DD-RSH-CAM predicts that the point defect Re_In in indium aluminum nitride (InAl₇N₈) in #8 (ordered phase of the alloy) has a distance between Re and its nearest neighbor N in the +1 charge state of 1.91 Å, an off-center displacement of Re (charge state +1) of 0.23 Å, a distance between Re and its nearest neighbor N in the 0 charge state of 1.98 Å, an off-center displacement of Re (charge state 0) of 0.39 Å, a distance between Re and its nearest neighbor N in the -1 charge state of 2.09 Å and an off-center displacement of Re (charge state -1) of 0.15 Å.

HSE06 ΔSCF on r²SCAN+rVV10 geometries gives a Ta atom (bonded to 5 F, and to 2 O of the surface) of intact adsorbed TaF5 on hydroxylated monoclinic HfO₂ (1̄11) facet with 2.3 terminal OH and 2.3 μ-OH groups per nm² (coverage = 0.76/nm2) (remark: its lab check passed, but had no case like this; partly dissociated, with a bond stretched by over 18%; its calibration, in a metal, may not carry over; a bond of the surface opens; less sure for a transition metal in a compound) a Ta 4f7/2 core-level binding energy (CLBE, from the surface's pre-adsorption vacuum level, aligned to one measured peak) of 32.95 eV.

HSE06 hybrid DFT gives a near-interface Si vacancy in Al₂O₃/Si(001) (4.6 Å into the Si from interface 2, the lower (001) face of Si against Al2O3, at a site bonded to 4 Si) (remark: one site in one model; this method missed its lab check) an optical (vertical) transition level ε_opt(+1→0) above the valence band edge of Si of 0.33 eV, a lattice relaxation energy following the vertical +1 → 0 transition of 0.34 eV and a ΔQ (+1/0) of 6.3 amu^½ Å.

DFT (PBEsol) gives polar orthorhombic (Pca21) HfO₂ with Ba on 6.25% of the cation sites and Mo on 6.25% of the cation sites (fully relaxed, one Hf₂₈Ba₂Mo₂O₆₄ SQS, uniform switching through the tetragonal P4_2/nmc structure) (remark: not checked against measurements; the tetragonal structure is distorted) a ferroelectric switching energy barrier of 15.9 meV per formula unit, an end-point energy difference of the switching path (final minus initial) at fixed dopant arrangement of -14.6 meV per formula unit and a spontaneous polarization P_s (half the switched charge along c) of 48.7 μC/cm².

CCSD(T)//ωB97X-D3(BJ) gives gas-phase ligand exchange between WHCl₄ and BH₃ to form WH₂Cl₃ and BH₂Cl (remark: not checked against measurements; a structure keeps a stray imaginary mode; strong spin-orbit coupling is left out) a ΔH_rxn at 298 K of -25.7 kJ mol⁻¹.

r²SCAN on HSE06 geometries predicts that Ga_Al–Cuᵢ in α-Al₂O₃ in #167 (charge +3, spin 1, about C1 symmetry, nucleus: O with 1 Cu at 1.90 Å, 3 Al at 1.90 to 2.11 Å and 1 Ga at 2.20 Å, 1.9 Å from the atom with the most spin) has an electric quadrupole interaction constant eQV_zz/h of O-17 of -3.54 MHz and an atomic spin population (Voronoi partitioning) of 0.167 electrons.

r²SCAN ΔSCF on r²SCAN+rVV10 geometries gives a surface O atom (bonded to H and Ti, and to Al of the adsorbate; donating an H bond to O; level with the adsorbate-free surface's top heavy atom) beside intact adsorbed AlMe3 on OH-terminated anatase TiO₂(001) (4.7 terminal OH nm⁻²) (coverage = 0.78/nm2) (remark: its lab check passed, but had no case like this; the real surface's full reconstruction is left out; at best metastable, as a reacted form is lower) an O 1s core-level binding energy (CLBE, from the surface's pre-adsorption vacuum level, aligned to one measured peak) of 536.85 eV, an O 1s relative binding energy (substrate line set to zero) of 1.20 eV, an initial-state part of BE(O 1s) − BE(substrate O 1s) of 0.08 eV and a relaxation contribution to the O 1s chemical shift with respect to the substrate peak of 1.12 eV.

HSE06 hybrid DFT predicts that Mg_Al–Sr_La in rhombohedral LaAlO₃ in #167 (most stable geometry for each charge state) (remark: the pair may not be bound; not checked against measurements) has a (0/2−) charge transition level above the VBM of 0.54 eV.

LAK on r²SCAN geometries gives an O atom (bonded to 1 In and 3 Zn at 2.02 to 2.30 Å) in amorphous In-Zn oxide (In:Zn = 1:5) (defect-free, quenched sample 3) (remark: such values missed their lab check; a learned potential made the glass; the sign means little, as η is near 1) a C_Q(¹⁷O) of -2.30 MHz.

HSE06 hybrid DFT gives C at the Si site near the SiO₂/polar 4H-SiC interfaces, model no. 3 (1.7 Å into amorphous SiO₂ from interface 1 (Si face, (0001), of 4H-SiC), site bonded to 4 O) (remark: one site in one model) a total spin magnetic moment (q = -2) of 0.00 μ_B, a shortest interatomic distance from the C atom to a bonded neighbour, O, charge state -2 of 1.191 Å and an IAO charge of the C atom, charge state -2 of 0.27 e.

HSE06 hybrid DFT gives polar orthorhombic (Pca21) ZrO2 with Ca on 3.12% of the cation sites and W on 3.12% of the cation sites (stress-free, one quasi-random Zr30CaWO64 cell, single domain, axis 1 the long one and 3 along the polarization as counted from fluorite) (remark: not checked against measurements) an elastic modulus C11 of 296 GPa, an elastic modulus C22 of 381 GPa, an elastic modulus C33 of 375 GPa, an elastic modulus C23 of 121 GPa, an elastic modulus C13 of 79 GPa and an elastic modulus C12 of 110 GPa.

binary-encounter-Bethe (BEB) theory on G0W0 levels//ωB97X-D3(BJ) gives gaseous CrBr2 (name: chromium dibromide) (remark: not checked against measurements) a total ionisation cross section σ_ion for 10 eV electrons of 0.00955 Å², a total ionisation cross section σ_ion for 12 eV electrons of 0.674 Å², a total ionisation cross section σ_ion for 15 eV electrons of 2.84 Å², a total ionisation cross section σ_ion for 20 eV electrons of 5.77 Å², a total ionisation cross section σ_ion for 30 eV electrons of 9.26 Å² and a total ionisation cross section σ_ion for 50 eV electrons of 11.7 Å².

DD-PBE0 on HSE06 geometries predicts that Al_Ge–N_O in hexagonal GeO₂ (charge 0, spin 1, about C1 symmetry, nucleus: Ge with 3 O at 1.73 Å and 1 N at 1.88 Å, 1.88 Å from the atom with the most spin) has an e²qQ/h of ⁷³Ge of -24.7 MHz and an atomic spin population (Voronoi partitioning) of -0.001 electrons.

HSE06 hybrid DFT gives interstitial F near the interface of amorphous Al2O3 on amorphous InGaZnO4 (0.2 Å into the amorphous Al2O3 from interface 1, bonded to 2 Al at charge +1, bonded to 3 Al at charge -1) (remark: one site in one model; includes a wider rearrangement of the stack; involves a charge at which the stack's own anions bond to each other; the defect moves or rebonds away from this site; this method missed its lab check) a trap energy E_T − E_V for the +1/-1 transition, with respect to the a-InGaZnO₄ valence band of 1.17 eV, a trap level (+1/-1) below E_C of a-InGaZnO₄ of 1.45 eV, a trap energy E_T − E_V for the +1/-1 transition, with respect to the a-Al₂O₃ valence band of 0.79 eV and a trap level (+1/-1) below E_C of a-Al₂O₃ of 4.65 eV.

HSE06 on r²SCAN geometries gives an O atom (bonded to 1 Ga and 2 Zn; 3.10 Å from the defect) at an O vacancy holding one H (charge -1; as H on metal; the missing O was bonded to 1 In, 1 Ga and 1 Zn; nearest metals In at 1.9 Å, Ga at 2.0 Å, Zn at 2.4 Å, In at 2.5 Å and Ga at 3.0 Å) in amorphous InGaZnO_x (In/Ga/Zn molar ratio 3/2/1) (remark: such values missed their lab check; a learned potential made the glass; it may ionize in a larger cell; metals trap two of the electrons, and in HSE06 such forms are almost never as stable as charge +1; includes a lasting rearrangement of the glass) a C_Q(¹⁷O) of 4.25 MHz.

rev-vdW-DF2 gives inward diffusion of N at the Si-terminated (101̄1) facet of the hexagonal phase of MoSi₂ (weakest-bound N_ads of 7 per cell (9.8 atoms nm⁻²), starting in the first 2.15 Å below the surface and ending 2.15–4.3 Å below it, both at minimum-energy sites, coadsorbates staying on the surface) (remark: not checked against measurements; the layer reconstructs the surface, and other reconstructions may be lower; a whole plane shifted sideways, so it may depend on the slab's size) an overall energy barrier without zero-point correction of 2.51 eV, a barrier zero-point correction ΔZPE of -0.03 eV and a pre-exponential factor at 300 °C of 8.1e+12 s⁻¹.

PBEsol on r²SCAN geometries gives an extra W atom in amorphous Si3N4 (charge +1, Fermi level at mid-gap, mean over cells' lowest sites) (remark: not checked against measurements; a learned potential made the glass; the guest binds to a flaw of the glass in some cells; the glass settled further in some cells) an insertion energy relative to bulk W of 3.28 eV and an E_sol (ref. free W atom) of -5.86 eV.

r²SCAN+rVV10 gives polar orthorhombic (Pca21) Hf₀.₅Zr₀.₅O₂ with La on 6.25% of the cation sites and Ta on 6.25% of the cation sites (Hf₁₄Zr₁₄La₂Ta₂O₆₄ SQS (one configuration), (001) film, in-plane strain +2% biaxial, single domain, long axis labelled 1, polarization axis labelled 3 with its sense taken from the fluorite parent) a piezoelectric tensor component e33 at fixed internal coordinates of 0.59 C m⁻², an ionic contribution to the piezoelectric coefficient e33 of -3.08 C m⁻² and a C33 (clamped-ion) of 414 GPa.

RPBE//rev-vdW-DF2 gives SiH₂Cl₂* → SiH₂Cl* + Cl* on tetragonal WSi₂(112), Si-terminated, 4.8 CH₃ nm⁻² precoverage (1.24 nm² of surface per periodic cell) (remark: not checked against measurements; the surface itself rearranges; the layer rearranges into a higher form than its reference, and a lower one may exist) a ΔE_rxn (species adsorbed separately) of 1.57 eV.

PBEsol ΔSCF on r²SCAN+rVV10 geometries gives a surface O atom (bonded to 3 La, and to W of the adsorbate; 0.7 Å below the adsorbate-free surface's top heavy atom) beside the adsorbed product of the step O-H* + WF6 → O-WF5* + HF on hydroxylated (0001) surface of hexagonal La₂O₃ with 10.0 OH groups per nm² (coverage = 0.83/nm2) (remark: its lab check passed, but had no case like this; one of several forms of this termination; the surface is metastable, as it has a lower form; the product may have lower forms; a little less sure, as it converged slowly) an O 1s core-level binding energy (CLBE, from the surface's pre-adsorption vacuum level, aligned to one measured peak) of 534.06 eV.

transition-state theory with Eckart tunneling on CCSD(T)//ωB97X-D3(BJ) gives the gas-phase reaction SiH₂I₂ + H₂O₂ → SiH₂IOOH + HI (remark: the same calculation in ωB97M-V missed its lab check on rates; part of the path wasn't followed, so the barrier may be higher; its basis overbinds saddles with such heavy atoms, so the barrier is probably too low) a log₁₀ of the second-order rate constant (cm³ molecule⁻¹ s⁻¹) in the infinite-pressure limit at 100 °C of -22.9, a log₁₀ of the second-order rate constant (cm³ molecule⁻¹ s⁻¹) in the infinite-pressure limit at 200 °C of -21.0, a log₁₀ of the second-order rate constant (cm³ molecule⁻¹ s⁻¹) in the infinite-pressure limit at 300 °C of -19.8 and a log₁₀ of the second-order rate constant (cm³ molecule⁻¹ s⁻¹) in the infinite-pressure limit at 400 °C of -18.9.

r2SCAN meta-GGA gives an In atom (bonded to 5 O; 3.90 Å from the defect) at an O vacancy holding two H (charge 0; as two H on metals; the missing O was bonded to 1 In and 2 Ga; nearest metals Ga at 2.0 Å, Ga at 2.1 Å, In at 2.4 Å, In at 2.9 Å and Ga at 3.6 Å) in amorphous In-Ga oxide (In:Ga = 2:1) (remark: not checked against measurements; a learned potential made the glass; with the core hole its sign may differ) an initial-state indium 1s core-electron binding energy minus its mean value in the film without defects of 0.29 eV and an In 1s binding energy shift in the initial-state approximation, relative to the same atom without the defect of 0.08 eV.

DFT-LDA gives perovskite CaTiO3 with 2 In for Ti and 1 O vacancy in 8 formula units (lowest arrangement found, stress-free, space group P1, pseudocubic axes a ≤ b ≤ c, single domain at 0 K and fixed strain) (remark: the same calculation in r2SCAN+rVV10 missed its lab check; the cell is polar, so this may be a frozen ferroelectric's response; r2SCAN+rVV10 overestimates undoped CaTiO3's permittivity) an isotropic average of the static dielectric tensor of 66.3, a static dielectric constant ε_0 in the a direction of 66.1, a static dielectric tensor component ε_bb of 67.5 and a c-axis static dielectric constant of 65.3.

ωB97M-V//r²SCAN+rVV10 gives the etch reaction HfF4(s) + 3 Htfac(g) → HfF(tfac)3(g) + 3 HF(g) (tfac = trifluoroacetylacetonate) of HfF₄ (bulk) in C2/c (remark: only r2SCAN+rVV10 has a lab check's verdict) an overall reaction energy per atom removed of 2.04 eV.

r2SCAN meta-GGA predicts that an In atom (bonded to 5 O; to 6 O without the defect; 3.66 Å from the defect) at interstitial H (charge -1; as a hydroxyl; nearest metals In at 2.5 Å, In at 2.6 Å, In at 2.8 Å, In at 2.9 Å and In at 3.3 Å) in a-In₂O₃ (remark: not checked against measurements; a learned potential made the glass; it may ionize in a larger cell; metals trap two of the electrons, and in HSE06 such forms are almost never as stable as charge +1; without the cell's charged background, about 0.2 eV higher per unit of positive charge; with the core hole its sign may differ) has an initial-state indium 1s core-electron binding energy minus its mean value in the film without defects of 0.02 eV and an In 1s binding energy shift in the initial-state approximation, relative to the same atom without the defect of 0.08 eV.

HSE06 on r²SCAN geometries predicts that an O atom (bonded to 1 In and 2 Ga; 3.75 Å from the defect) at interstitial H (charge -1; as a hydroxyl; nearest metals Ga at 2.4 Å, Ga at 2.4 Å, Ga at 2.5 Å, Ga at 2.7 Å and In at 2.9 Å) in a-InGaO (In:Ga = 1:2) (remark: such values missed their lab check; a learned potential made the glass; metals trap two of the electrons, and in HSE06 such forms are almost never as stable as charge +1; includes a lasting rearrangement of the glass) has a C_Q(¹⁷O) of 4.72 MHz.

r2SCAN meta-GGA predicts that an O atom (bonded to 2 In and 1 Zn; 3.28 Å from the defect) at an O vacancy with one H 2.1 Å away (charge -1; as H on metal; the missing O was bonded to 2 In and 2 Zn; the metals nearest to the vacant site are In at 1.4 Å, Zn at 2.2 Å, Zn at 2.6 Å, Zn at 2.7 Å and In at 2.7 Å) in amorphous InGaZnO_x (In/Ga/Zn molar ratio 5/1/6) (remark: not checked against measurements; a learned potential made the glass; the structure isn't a minimum in HSE06; it may ionize in a larger cell; metals trap two of the electrons, and in HSE06 such forms are almost never as stable as charge +1; without the cell's charged background, about 0.2 eV higher per unit of positive charge; with the core hole its sign may differ) has an initial-state oxygen 1s core-electron binding energy minus its mean value in the film without defects of 0.03 eV and an O 1s binding energy shift in the initial-state approximation, relative to the same atom without the defect of 0.07 eV.

HSE06 ΔSCF on r²SCAN+rVV10 geometries gives a C atom (bonded to 3 H and N; one of 6 alike) of intact adsorbed ZrCp(NMe2)3 on pristine monoclinic ZrO₂(1̄11) (coverage = 0.75/nm2) (remark: not checked against measurements) a C 1s binding energy shift with respect to C bound to 3 H and one N in gas-phase CpZr(NMe2)3 of -0.16 eV.

PBEsol ΔSCF on r²SCAN+rVV10 geometries gives a Si atom (in C2H6FSi; bonded to F and 2 C, and to 2 Mo of the surface) of reacted SiMe3F (split into C2H6FSi (on Mo) and CH3 (on Mo)) on clean Mo(110) (coverage = 0.89/nm2) (remark: its lab check passed, but had no case like this; other products may be lower) a Si 2p3/2 BE (vs. E_F, one-point calibration to experiment) of 100.61 eV.

r2SCAN meta-GGA gives N_O–Vac_In in indium gallium zinc oxide (InGaZnO₄) in #10 (Ga and Zn ordered in rows, charge +1, C1 symmetry, local vibrational mode: the 3rd highest of 3 found about its light atoms, mostly of atoms other than the defect's N) (remark: its lab check passed, but had no case like this; the defect has a further local mode, which wasn't calculated; may lie within the host's longitudinal optical band) a harmonic frequency of 715 1/cm and a localised-mode wavenumber in the harmonic approximation for ¹⁵N rather than ¹⁴N on the defect's N site of 714 1/cm.

harmonic transition-state theory on RPBE//rev-vdW-DF2 gives the reaction Rh(CH2CHCH2)(CO)2* → Rh(CO)2* + CH2CHCH2* on Si-terminated MnP-type RhSi(011) (axes b < a < c) precovered with 3.8 CH2CHCH2 per nm² (1.58 nm² of surface per periodic cell) (remark: the layer has a lower arrangement that the search missed; the saddle has no imaginary mode on a rigid slab; the surface itself rearranges; may be too fast, as any rise to the separated fragments isn't counted; the reactant is unbound in this method, so this means little) a 200 °C forward rate constant, log10(k/s⁻¹) of 13.0, a 300 °C forward rate constant, log10(k/s⁻¹) of 13.1 and a 400 °C forward rate constant, log10(k/s⁻¹) of 13.1.

transition-state theory with Eckart tunneling on PBE0-D3(BJ)//ωB97X-D3(BJ) predicts that the gas-phase abstraction Ru(p-cymene)(1,3-cyclohexadiene) + CH₃ → Ru(cyclo[C(CH(CH₃)₂)CHCHC(CH₂)CHCH])(1,3-cyclohexadiene) + CH₄ (chd: 1,3-cyclohexadiene, cymene: p-cymene) (remark: not checked against measurements) has a log₁₀ of the second-order rate constant (cm³ molecule⁻¹ s⁻¹) in the infinite-pressure limit at 100 °C of -17.3, a log₁₀ of the second-order rate constant (cm³ molecule⁻¹ s⁻¹) in the infinite-pressure limit at 200 °C of -16.7, a log₁₀ of the second-order rate constant (cm³ molecule⁻¹ s⁻¹) in the infinite-pressure limit at 300 °C of -16.2 and a log₁₀ of the second-order rate constant (cm³ molecule⁻¹ s⁻¹) in the infinite-pressure limit at 400 °C of -15.8.